With r²SCAN, we obtain for CdO (space group Fm-3m, #225) (-1% (110) biaxial strain) a ρ of 8.262 g/cm^3, an average nearest-neighbor distance of 2.329 Å, a shortest center-to-vertex distance in the O coordination polyhedron of 2.329 Å, a longest O bond length in the first coordination shell of 2.354 Å and a strain along the (110) plane normal of 1.064 %. Measurements on unstrained CdO (cubic, Fm-3m) find a density of 8.192 g/cm³.
With r²SCAN, we obtain for Cu2AlGaO4 (space group R-3m, #166) a modulus of rigidity (Hill average) of 76.32 GPa, a modulus of elasticity (Hill average) of 200.8 GPa, an elastic stiffness constant C11 of 286.2 GPa, an elastic stiffness constant C12 of 88.12 GPa and an elastic stiffness constant C13 of 100.5 GPa.
With DD-PBE0, we obtain for BaTiAs2O8 (space group C2/m, #12) a calculated min. direct gap of 5.338 eV and a 50th-percentile optical transition energy of 11.82 eV.
Calculations on NbTiMoS6 (space group P3m1, #156) (-2% (0001) biaxial strain) with HSE06+D3(BJ) yield a cell volume per atom of 16.8 A^3/atom.
Calculations on GeF4 (space group I-43m, #217) with HSE06+D3 yield a calculated band gap of 8.16 eV.
With HSE06, we obtain for Co4Sb4SeS3 (space group R3, #146) (fixed Ir4Sb4SeS3 cell) a calculated min. direct gap of 1.558 eV and a direction-averaged hole mass mh (harmonic mean) of 0.376 m_e.
Calculations on La2Ni2SnSiAs2 (space group P4mm, #99) (ε_biax = +1% in the (001) plane, all other strains zero) with LDA yield a DOS near EF (about ±0.2 eV) of 0.624 states/eV per atom.
With r²SCAN, we obtain for Ir2Ge3 (space group C2/c, #15) a mean Ir-site bond distance (CN = 6) of 2.486 Å.
Calculations on In3AlN3Sb (space group P3m1, #156) with HSE06 yield a DOS near EF (about ±0.2 eV) of 0.122 states/eV per atom.
With r²SCAN, we obtain for MgHg3Se4 (space group Pc, #7) a unit cell dimension a of 7.499 Å, a cell length b of 8.660 Å, a unit-cell parameter c of 7.518 Å, a ρ of 6.800 g/cm^3, an average nearest-neighbor distance of 2.627 Å and a β (conventional cell) of 109.6 degrees.
With HSE06, we obtain for Sb3Cl14Br (space group I4/m, #87) a ρ of 2.687 g/cm^3, an average nearest-neighbor distance of 2.376 Å, a unit cell dimension a of 9.458 Å, a unit-cell parameter c of 13.01 Å and an average Sb-site bond length (first coordination sphere) of 2.312 Å.
With rSCAN, we obtain for SnS (space group P21/m) (+2% biaxial strain in the (001) plane) a direction-averaged hole mass mh (harmonic mean) of 0.202 m_e. In the lab, unstrained SnS (orthorhombic, Pnma) shows a hole mass of 0.95 m_e (density-of-states).
Calculations on Lu2GeTe (space group I-42d, #122) with r2SCAN+D3(BJ) yield a cell volume per atom of 35.0 A^3/atom.
Calculations on MgHg3S4 (space group R3m) with r²SCAN yield a calculated band gap of 0.35 eV.
With r²SCAN, we obtain for LaMnNP (space group P4/nmm) (spins alternating (001) planes) a magnetic moment of 0.00 μ_B/atom.
Calculations on PdNiGe2 (space group P21/m, #11) (pressurized to 6 GPa) with optB88-vdW yield a cell volume per atom of 15.0 A^3/atom.
With evGW0@r2SCAN, we obtain for Al2TeSe (space group P63mc, #186) a calculated band gap of 2.12 eV.
With GLLB-SC, we obtain for chalcopyrite CuGaS2 (uniaxial [110] strain of -3%) a calculated band gap of 2.27 eV. Measurements on unstrained CuGaS2 (chalcopyrite, I-42d) find a band gap of 2.38 eV (298 K).
With MACE-MPA-0 (machine-learned potential), we obtain for YMn2C2 (space group I4/mmm, #139) a modulus of rigidity (Hill average) of 60.73 GPa, a modulus of elasticity (Hill average) of 161.5 GPa, an elastic stiffness constant C11 of 204.3 GPa, an elastic stiffness constant C12 of 100.2 GPa, an elastic stiffness constant C13 of 138.0 GPa and an elastic stiffness constant C33 of 324.6 GPa.
Calculations on B6As5Sb (space group Pm, #6) with mBJ yield a strong-absorption edge at α = 10 × 10⁴ cm⁻¹ of 3.618 eV, a reflectivity R(λ = 589 nm) of 27.43 %, a refractive index n (λ = 589 nm) of 3.199, an optical constant k at λ = 589 nm of 0.003, a refractive index n (λ = 193 nm) of 2.486 and an optical constant k at λ = 193 nm of 3.555.
Calculations on Ag2Cu4Pt (space group Imm2, #44) with PET-OMAD-S (machine-learned potential) yield a cell volume per atom of 13.5 A^3/atom.
Calculations on Mg3Rh4Ga (space group P4/mmm, #123) with PBEsol yield a bulk modulus K of 144 GPa.
Calculations on MgMoN2 (space group P63/mmc) (+1% uniaxial strain along [11-20]) with HSE06 yield a calculated min. direct gap of 2.366 eV, a direction-averaged hole mass mh (harmonic mean) of 0.408 m_e, an E(ε) − E(0) of 1.532 meV per atom and a uniaxial stress (tension positive) of 5.290 GPa.
With r²SCAN, we obtain for MnFe2Si3 (space group Cmmm, #65) (fixed MnFe2Ge3 cell) a magnetic moment of 1.02 μ_B/atom.
Calculations on ZrMnCoSn (space group F-43m, #216) with HISS yield a cell volume per atom of 14.9 A^3/atom.
With r2SCAN+rVV10, we obtain for AsS (space group P63mc, #186) a mean Fermi speed of 3.931 10⁵ m/s.
Calculations on Ba2IrAl (space group R3m, #160) with PBEsol yield a DOS near EF (about ±0.2 eV) of 0.978 states/eV per atom, a mean Fermi speed of 2.355 10⁵ m/s, a modulus of rigidity (Hill average) of 5.16 GPa, a modulus of elasticity (Hill average) of 14.25 GPa, an elastic stiffness constant C11 of 47.81 GPa and an elastic stiffness constant C12 of 35.49 GPa.
Calculations on In3Ga5P6As2 (space group R3m) with PET-OMAD-S (machine-learned potential) yield a formation enthalpy of -0.28 eV/atom.
With PBEsol, we obtain for ScAl3P4S12Se4 (space group P1, #1) a strong-absorption edge at α = 10 × 10⁴ cm⁻¹ of 2.656 eV, a reflectivity R(λ = 589 nm) of 26.29 %, a refractive index n (λ = 589 nm) of 3.100, an optical constant k at λ = 589 nm of 0.118, a refractive index n (λ = 193 nm) of 2.038 and an optical constant k at λ = 193 nm of 1.742.
With r2SCAN+D3(BJ), we obtain for Lu5Se4S (space group I4/mmm, #139) a cell volume per atom of 21.2 A^3/atom.
With PBEsol, we obtain for SrCaCo4C4 (space group I422, #97) a DOS near EF (about ±0.2 eV) of 0.549 states/eV per atom.
With LDA, we obtain for ZrNBr (space group R-3m, #166) a bulk modulus K of 59 GPa.